Calculated properties

crystal  system  method  remark  result
amorphous Ga-Zn oxide (Ga:Zn = 5:1)  O atom (bonded to 3 Ga at 1.82 to 1.88 Å), defect-free, quenched sample 7  HSE06 on r²SCAN geometries  such values missed their lab check; a learned potential made the glass  nuclear quadrupole coupling constant C_Q of ¹⁷O 5.60 MHz
amorphous oxide of In and Zn in the atomic ratio 5:1  O atom (bonded to 3 In; to 4 In without the defect; 3.02 Å from the defect) at an O vacancy holding one H (charge -1; as H on metal; the missing O was bonded to 3 In; nearest metals In at 1.9 Å, In at 2.0 Å, In at 3.4 Å, In at 3.5 Å and Zn at 3.5 Å)  LAK on r²SCAN geometries  such values missed their lab check; a learned potential made the glass; it may ionize in a larger cell; metals trap two of the electrons, and in HSE06 such forms are almost never as stable as charge +1  nuclear quadrupole coupling constant C_Q of ¹⁷O 4.59 MHz
amorphous oxide of In and Ga in the atomic ratio 1:2  O atom (bonded to 3 Ga at 1.86 to 1.97 Å), quenched sample no. 6, free of defects  r²SCAN  such values missed their lab check; a learned potential made the glass  nuclear quadrupole coupling constant C_Q of ¹⁷O 5.43 MHz; asymmetry ηQ of the quadrupole coupling tensor 0.34
amorphous In-Zn oxide (In:Zn = 2:1)  O atom (bonded to 3 In and 1 Zn; 3.28 Å from the defect) at two interstitial H from a split H2 (charge 0; as one H on metal and a hydroxyl; the metals nearest to either H are Zn at 1.8 Å, In at 2.0 Å, Zn at 2.5 Å, In at 2.6 Å and In at 2.6 Å)  HSE06 on r²SCAN geometries  such values missed their lab check; a learned potential made the glass  nuclear quadrupole coupling constant C_Q of ¹⁷O -1.89 MHz
amorphous In-Ga oxide (In:Ga = 1:5)  O atom (bonded to 3 Ga; 3.23 Å from the defect) at interstitial H (charge -1; as a hydroxyl; nearest metals Ga at 2.6 Å, Ga at 2.6 Å, Ga at 2.7 Å, Ga at 2.8 Å and Ga at 3.0 Å)  r²SCAN  such values missed their lab check; a learned potential made the glass; metals trap two of the electrons, and in HSE06 such forms are almost never as stable as charge +1; includes a lasting rearrangement of the glass; the sign means little, as η is near 1  nuclear quadrupole coupling constant C_Q of ¹⁷O -3.86 MHz; asymmetry ηQ of the quadrupole coupling tensor 0.95
amorphous In-Ga-Zn-O (In:Ga:Zn = 3:1:2)  O atom (bonded to 4 In; 3.38 Å from the defect) at an O vacancy with one H 2.0 Å away (charge -1; as H on metal; the missing O was bonded to 3 In; the metals nearest to the vacant site are In at 1.7 Å, In at 1.7 Å, In at 2.2 Å, Ga at 3.6 Å and Ga at 3.6 Å)  r²SCAN  such values missed their lab check; a learned potential made the glass; metals trap two of the electrons, and in HSE06 such forms are almost never as stable as charge +1  nuclear quadrupole coupling constant C_Q of ¹⁷O 3.28 MHz; asymmetry ηQ of the quadrupole coupling tensor 0.52
amorphous oxide of In and Ga in the atomic ratio 1:1  O atom (bonded to 1 In and 2 Ga; 3.02 Å from the defect) at an O vacancy with one H 3.2 Å away (charge -1; as H on metal; the missing O was bonded to 1 In and 2 Ga; the metals nearest to the vacant site are In at 1.7 Å, Ga at 1.7 Å, Ga at 2.2 Å, Ga at 2.6 Å and Ga at 3.5 Å)  r²SCAN  such values missed their lab check; a learned potential made the glass; metals trap two of the electrons, and in HSE06 such forms are almost never as stable as charge +1; includes a lasting rearrangement of the glass  nuclear quadrupole coupling constant C_Q of ¹⁷O 5.11 MHz; asymmetry ηQ of the quadrupole coupling tensor 0.44
amorphous In-Ga-Zn oxide (In:Ga:Zn = 1:2:1)  O atom (bonded to 2 In and 1 Ga; 2.84 Å from the defect) at an O vacancy (charge +2; the missing O was bonded to 1 In and 2 Ga; nearest metals Ga at 2.1 Å, Ga at 2.3 Å, In at 3.2 Å, In at 3.4 Å and Ga at 3.5 Å)  LAK on r²SCAN geometries  such values missed their lab check; a learned potential made the glass; the structure isn't a minimum in HSE06; includes a lasting rearrangement of the glass  nuclear quadrupole coupling constant C_Q of ¹⁷O 5.35 MHz
amorphous Ga2O3 (a-Ga2O3)  O atom (bonded to 2 Ga; 2.62 Å from the defect) at an O vacancy (charge +2; the missing O was bonded to 3 Ga; nearest metals Ga at 1.9 Å, Ga at 2.1 Å, Ga at 2.4 Å, Ga at 3.5 Å and Ga at 3.5 Å)  LAK on r²SCAN geometries  such values missed their lab check; a learned potential made the glass  nuclear quadrupole coupling constant C_Q of ¹⁷O 5.39 MHz
amorphous In-Ga-Zn-O (In:Ga:Zn = 3:2:1)  O atom (bonded to 2 Ga and 1 Zn; 2.82 Å from the defect) at interstitial H (charge +1; as a hydroxyl; nearest metals Ga at 2.5 Å, In at 2.6 Å, In at 2.8 Å, In at 3.1 Å and In at 3.3 Å)  LAK on r²SCAN geometries  such values missed their lab check; a learned potential made the glass  nuclear quadrupole coupling constant C_Q of ¹⁷O 5.33 MHz
amorphous In-Ga oxide (In:Ga = 2:1)  O atom (bonded to 4 In at 2.10 to 2.48 Å), defect-free, quenched sample 5  r²SCAN  such values missed their lab check; a learned potential made the glass  nuclear quadrupole coupling constant C_Q of ¹⁷O 2.54 MHz; asymmetry ηQ of the quadrupole coupling tensor 0.44
amorphous In-Ga-Zn-O (In:Ga:Zn = 1:4:1)  O atom (bonded to 1 In, 1 Ga and 1 Zn; 3.09 Å from the defect) at an O vacancy holding one H (charge +1; as H on metal; the missing O was bonded to 2 Ga and 1 Zn; nearest metals Zn at 1.6 Å, Ga at 1.7 Å, Ga at 3.1 Å, Ga at 3.1 Å and Ga at 3.3 Å)  r²SCAN  such values missed their lab check; a learned potential made the glass  nuclear quadrupole coupling constant C_Q of ¹⁷O 4.84 MHz; asymmetry ηQ of the quadrupole coupling tensor 0.54
amorphous oxide of In and Zn in the atomic ratio 1:2  O atom (bonded to 1 In and 3 Zn; 3.03 Å from the defect) at two interstitial H from a split H2 (charge 0; as one H on metal and a hydroxyl; the metals nearest to either H are Zn at 1.6 Å, Zn at 2.4 Å, Zn at 2.4 Å, Zn at 2.5 Å and In at 2.6 Å)  HSE06 on r²SCAN geometries  such values missed their lab check; a learned potential made the glass  nuclear quadrupole coupling constant C_Q of ¹⁷O -1.11 MHz
amorphous In-Ga-Zn-O (In:Ga:Zn = 2:1:3)  O atom (bonded to 1 In and 2 Zn; to 1 In and 3 Zn without the defect; 3.28 Å from the defect) at interstitial H (charge -1; as H on metal; nearest metals Zn at 1.7 Å, In at 1.9 Å, Zn at 2.9 Å, Zn at 3.4 Å and Ga at 3.5 Å)  LAK on r²SCAN geometries  such values missed their lab check; a learned potential made the glass; usually not the lowest form at this charge; includes a lasting rearrangement of the glass  nuclear quadrupole coupling constant C_Q of ¹⁷O 3.26 MHz
amorphous oxide of In and Ga in the atomic ratio 3:1  O atom (bonded to 3 In and 1 Ga; 3.00 Å from the defect) at an O vacancy with one H 2.6 Å away (charge -1; as H on metal; the missing O was bonded to 3 In; the metals nearest to the vacant site are In at 1.6 Å, In at 2.2 Å, In at 2.5 Å, In at 2.8 Å and Ga at 3.0 Å)  LAK on r²SCAN geometries  such values missed their lab check; a learned potential made the glass; it may ionize in a larger cell; metals trap two of the electrons, and in HSE06 such forms are almost never as stable as charge +1  nuclear quadrupole coupling constant C_Q of ¹⁷O 2.18 MHz
amorphous oxide of In and Zn in the atomic ratio 1:5  O atom (bonded to 1 In and 3 Zn at 1.96 to 2.14 Å), quenched sample no. 5, free of defects  r²SCAN  such values missed their lab check; a learned potential made the glass  nuclear quadrupole coupling constant C_Q of ¹⁷O 1.85 MHz; asymmetry ηQ of the quadrupole coupling tensor 0.60
amorphous In-Zn oxide (In:Zn = 1:1)  O atom (bonded to 4 In; 3.78 Å from the defect) at interstitial H (charge -1; as a hydroxyl; nearest metals In at 2.5 Å, In at 2.7 Å, In at 2.8 Å, In at 2.8 Å and In at 3.1 Å)  HSE06 on r²SCAN geometries  such values missed their lab check; a learned potential made the glass; it may ionize in a larger cell; metals trap two of the electrons, and in HSE06 such forms are almost never as stable as charge +1  nuclear quadrupole coupling constant C_Q of ¹⁷O -3.23 MHz
amorphous Ga-Zn oxide (Ga:Zn = 1:1)  O atom (bonded to 2 Ga and 2 Zn at 1.84 to 2.20 Å), defect-free, quenched sample 7  HSE06 on r²SCAN geometries  such values missed their lab check; a learned potential made the glass; the sign means little, as η is near 1  nuclear quadrupole coupling constant C_Q of ¹⁷O -2.98 MHz
amorphous In-Ga-Zn oxide (In:Ga:Zn = 5:1:6)  O atom (bonded to 3 In and 1 Zn at 2.08 to 2.30 Å), defect-free, quenched sample 5  HSE06 on r²SCAN geometries  such values missed their lab check; a learned potential made the glass  nuclear quadrupole coupling constant C_Q of ¹⁷O 4.53 MHz
amorphous oxide of In and Zn in the atomic ratio 1:3  O atom (bonded to 1 In and 3 Zn at 1.95 to 2.14 Å), quenched sample no. 7, free of defects  HSE06 on r²SCAN geometries  such values missed their lab check; a learned potential made the glass  nuclear quadrupole coupling constant C_Q of ¹⁷O 1.81 MHz
amorphous oxide of Ga and Zn in the atomic ratio 2:1  O atom (bonded to 2 Ga and 1 Zn; 2.93 Å from the defect) at an O vacancy (charge +2; the missing O was bonded to 3 Ga; nearest metals Ga at 2.5 Å, Ga at 3.3 Å, Zn at 3.3 Å, Zn at 3.4 Å and Ga at 3.5 Å)  LAK on r²SCAN geometries  such values missed their lab check; a learned potential made the glass; includes a lasting rearrangement of the glass  nuclear quadrupole coupling constant C_Q of ¹⁷O 4.42 MHz
amorphous In-Ga-Zn-O (In:Ga:Zn = 1:3:2)  O atom (bonded to 1 In, 1 Ga and 1 Zn; to 1 In, 1 Ga and 2 Zn without the defect; 2.56 Å from the defect) at an O vacancy with one H 2.5 Å away (charge -1; as H on metal; the missing O was bonded to 2 In, 1 Ga and 1 Zn; the metals nearest to the vacant site are In at 1.8 Å, In at 1.9 Å, Ga at 2.3 Å, Zn at 2.5 Å and Zn at 3.7 Å)  r²SCAN  such values missed their lab check; a learned potential made the glass; metals trap two of the electrons, and in HSE06 such forms are almost never as stable as charge +1  nuclear quadrupole coupling constant C_Q of ¹⁷O 3.69 MHz; asymmetry ηQ of the quadrupole coupling tensor 0.53
amorphous oxide of Ga and Zn in the atomic ratio 1:5  O atom (bonded to 1 Ga and 3 Zn; 3.60 Å from the defect) at interstitial H (charge -1; as a hydroxyl; nearest metals Zn at 2.4 Å, Zn at 2.4 Å, Zn at 2.5 Å, Ga at 2.6 Å and Zn at 2.8 Å)  HSE06 on r²SCAN geometries  such values missed their lab check; a learned potential made the glass; metals trap two of the electrons, and in HSE06 such forms are almost never as stable as charge +1  nuclear quadrupole coupling constant C_Q of ¹⁷O 4.57 MHz
amorphous In2O3  O atom (of a hydroxyl; neighbours In at 2.15 Å (which has 6 O), In at 2.25 Å (6 O), In at 2.27 Å (6 O); H at 0.992 Å; 0.99 Å from the defect) at interstitial H (charge +1; as a hydroxyl; nearest metals In at 2.6 Å, In at 2.6 Å, In at 2.6 Å, In at 2.7 Å and In at 2.8 Å)  LAK on r²SCAN geometries  such values missed their lab check; a learned potential made the glass  nuclear quadrupole coupling constant C_Q of ¹⁷O -5.18 MHz; asymmetry ηQ of the quadrupole coupling tensor 0.72